Calculated properties

With DFT-PBEsol, we obtain for NbMo2WC4 (#44) an average DOS within approximately ±0.4 eV of the Fermi level of 0.411 states/eV per atom.